Calculations on the surface reaction cyclo[C(CH)CHCHCHCH](ads) → cyclo[C(C)CHCHCHCH](ads) + H(ads) on Ru(0001) with harmonic transition-state theory on r2SCAN+rVV10//rev-vdW-DF2 (remark: the same calculation in rev-vdW-DF2 missed its lab check on barriers) yield a log10 of the forward rate constant in s⁻¹ (200 °C) of 10.3, a log10 of the forward rate constant in s⁻¹ (300 °C) of 10.8, a log10 of the forward rate constant in s⁻¹ (400 °C) of 11.2 and a log10 of the backward rate constant in s⁻¹ (300 °C, per site at unit coverages) of 7.4.

Calculations on the point defect Ta<sub>Si</sub> in Si with DD-RSH-CAM yield a distance from the Ta atom to its nearest neighbour, Si (charge +1) of 2.46 Å, a displacement of the Ta atom from the lattice site (charge +1) of 0.83 Å, a distance from the Ta atom to its nearest neighbour, Si (charge 0) of 2.47 Å, a displacement of the Ta atom from the lattice site (charge 0) of 0.19 Å, a distance from the Ta atom to its nearest neighbour, Si (charge -1) of 2.46 Å and a displacement of the Ta atom from the lattice site (charge -1) of 0.08 Å.

With r2SCAN, we obtain for an O atom (neighbours Ga at 1.86 Å (which has 5 O), Zn at 1.96 Å (4 O), In at 2.08 Å (6 O); 2.16 Å from the defect) at an O vacancy (charge +2; the missing O was bonded to 2 In and 1 Ga; nearest metals In at 2.2 Å, In at 2.5 Å, Ga at 3.0 Å, Ga at 3.1 Å and In at 3.3 Å) in amorphous In-Ga-Zn oxide (In:Ga:Zn = 3:1:2) (remark: not checked against measurements; a learned potential made the glass; includes a lasting rearrangement of the glass; without the cell's charged background, about 0.2 eV higher per unit of positive charge; with the core hole its sign may differ) an initial-state O 1s binding-energy shift (relative to its element's mean in the defect-free film) of -0.09 eV and an initial-state O 1s binding-energy shift (relative to the same atom without the defect) of -0.49 eV.

With PBEsol, we obtain for polar o-HfO<sub>2</sub> co-doped on the cation sublattice with In (3.12%) and Nb (3.12%) (σ = 0, Hf<sub>30</sub>InNbO<sub>64</sub> SQS (one configuration), homogeneous P reversal through Pbcm, O anions traversing the metal planes) (remark: the same calculation in r2SCAN+rVV10 missed its lab check; real films switch at far lower fields) an intrinsic coercive field from the path's steepest slope (forward) of 19.3 MV/cm and an intrinsic coercive field from the path's steepest slope (backward) of 20.5 MV/cm.

With LDA, we obtain for a 4-layer stack of WS2 in AbA CaC AcA CaC stacking (sites lettered from the bottom, anions in capitals) (remark: not checked against measurements) a mean electrostatic potential at layer 2's atoms minus layer 1's (from the bottom) of 89.6 mV, a mean electrostatic potential at layer 3's atoms minus layer 2's (from the bottom) of -0.2 mV and a mean electrostatic potential at layer 4's atoms minus layer 3's (from the bottom) of -11.9 mV.

With PBEsol, we obtain for the junction with 4 atomic layers of bcc Nb(110) sandwiched between two bcc Mo(110) electrodes (stacking listed from the bottom, up to 3.1% strain, close-packed rows aligned) (remark: the same calculation in r2SCAN missed its lab check; an idealized interface) a work of adhesion (between the Nb and the upper Mo) of 5.74 J/m².

With ωB97M-V//ωB97X-D3(BJ), we obtain for the gas-phase oxidative addition Ru(Me-amd)2(CO) + NH3 → RuH(Me-amd)2(NH2)(CO) (Me-amd: N,N'-dimethylacetamidinate) a Eckart tunneling factor at the highest transition state (100 °C) of 1.2, a Eckart tunneling factor at the highest transition state (200 °C) of 1.1, a Eckart tunneling factor at the highest transition state (300 °C) of 1.1 and a Eckart tunneling factor at the highest transition state (400 °C) of 1.1.

Calculations on the reaction GaCl(g) + H* → GaHCl* (insertion in a surface bond) at a surface Ga atom on H-precovered GaN(0001) (H on 3 of every 4 surface atoms, 1.05 nm² slab cell) with r2SCAN+rVV10 (remark: not checked against measurements) yield an adsorption energy before reaction (negative if bound) of -1.84 eV and a reaction energy (from the separated reactants to the product) of -1.86 eV.